First-principles data

Compound	Space group	Case	Theory	Remark	Result
Cu1 F11 Na1 Zr2	#2	neutral Zr self-interstitial, supercell of 30 atoms	r2SCAN+rVV10	-	net spin moment of the cell 0.000 μB; largest spin moment on one atom 0.000 μB
Al3 As6 Ga1 In2	#156	Ge-for-In substitution (site 2 of 2), sublattice concentration 1/8	PBEsol	-	substitution energy 0.84 eV
CaMg2S3	Immm	(010) surface, 5.4 Å film	LDA	-	ionization energy 5.56 eV
Au6 In2 Sn1 (100) surface	#12	4.3 Å thick	PBEsol	doubtful	work function 4.31 eV
In1 N6 Sc2 Y3 (010) surface	#65	14.2 Å thick	LDA	-	ionization energy 3.43 eV
Cl5 Fr2 Mo1 O1	#107	neutral Cl self-interstitial, supercell of 36 atoms	PBEsol	-	largest spin moment on one atom 0.362 μB
Co2 Hf3 Si3	#63	-	rVV10	-	computed band gap 0.00 eV
Co2 Ga2 Y1	#139	-	PBEsol	-	density of states within about 0.2 eV of the Fermi level 0.590 states/eV per atom; shear modulus (Hill average) 49.82 GPa; Young's modulus (Hill average) 132.0 GPa; elastic constant C11 177.0 GPa; elastic constant C12 101.6 GPa; elastic constant C13 97.48 GPa
Bi4 S1 Se5	#8	-	PET-MAD-S 1.6+D3(BJ) (machine-learned potential)	-	bulk modulus 34 GPa
Ge4 Ti6 Zr1 (0001) surface	#166	14.0 Å thick	PBEsol	-	work function 4.73 eV
BaSbO3	C2/m	-	HSE06	-	median energy of the optical transitions 7.029 eV
VAlO3	P21/m	(100) surface, 14.7 Å film	r2SCAN+D3(BJ)	not the ground state	ionization energy 5.00 eV
Pb2 Se1 Sn2 Te3	#12	-	PBEsol	doubtful: the gap is so narrow that the bands may be crossed or inverted	computed smallest direct gap 0.069 eV
P1 Rh3 Y1 (100) surface	#107	7.9 Å thick	SG4	-	work function 4.03 eV
Al16 Pt7 Ti6	#225	Nb-for-Ti substitution, sublattice concentration 1/6	PBEsol	-	substitution energy 0.42 eV
Ba4 Ir2 O9	#164	-	r2SCAN	-	net moment 0.27 μB/atom
Sc2Ru12P7	P-6	Cl substituting for P (7-fold site), 1 in 14	r2SCAN+D3(BJ)	-	substitution energy 3.86 eV
Cd2 Hg2 S5 Zn1 (100) surface	#119	4.0 Å thick	r2SCAN	-	ionization energy 5.90 eV
Co12 Mo2 Ti1 W1	#187	Ta-for-Mo substitution, sublattice concentration 1/6	OFR2	-	density of states within about 0.4 eV of the Fermi level 0.913 states/eV per atom
Au1 Ba2 Ca1	#123	neutral vacancy on the Ca sublattice, 32-atom supercell, elemental reference states	PET-OMAD-S (machine-learned potential)	-	defect formation energy 0.57 eV
Ni6 Sb1 Si1	#123	-	r2SCAN+SOC	-	density of states within about 0.4 eV of the Fermi level 0.631 states/eV per atom
Mg2 Rh2 Sr1	#139	Li-for-Mg substitution, sublattice concentration 1/10	r2SCAN+rVV10	-	density of states within about 0.4 eV of the Fermi level 0.581 states/eV per atom
Cs2TeI4	I4/mmm	(101) surface, 12.9 Å film	HSE06	-	surface energy 0.05 J/m2
φ-Mn3Al10	-	Zn-for-Mn substitution, sublattice concentration 1/6	PBEsol	-	substitution energy 1.25 eV